compound	space group	system	theory	remark	²⁵Mg HFC principal component A$_{ii}$ (smallest in magnitude) [MHz]	²⁵Mg principal hyperfine coupling constant of intermediate magnitude [MHz]	²⁵Mg HFC principal component A$_{ii}$ (largest in magnitude) [MHz]
4H-SiC	P63mc	Be on Si's site next to Mg on Si's site, 4H polytype, charge 0, spin 1, on the hexagonal site of Si and the hexagonal site of Si, about C1 symmetry, nucleus: Mg with 4 C at 2.13 to 2.16 Å, part of the defect, 2.13 Å from the atom with the most spin	DFT-HSE06	may be spin-contaminated; the isotropic part lacks core polarization	10.7	11.3	12.9
MgO	Fm-3m	Au on Mg's site, charge 0, spin 1/2, about D4h symmetry, nucleus: Mg with 6 O at 2.04 to 2.11 Å, 4.24 Å from the atom with the most spin, mean of 4 alike	DFT-HSE06	the isotropic part lacks core polarization	-2.63	-2.64	-3.95
wurtzite GaN	P6$_{3}$mc, hexagonal	$\mathrm{Mg_{Ga}}$-$\mathrm{Mn_{Ga}}$ pair, charge 0, spin 3/2, about Cs symmetry, nucleus: Mg with 4 N at 2.02 to 2.12 Å, part of the defect, 3.18 Å from the atom with the most spin	DFT-HSE06	the isotropic part lacks core polarization	-0.64	-0.66	-1.09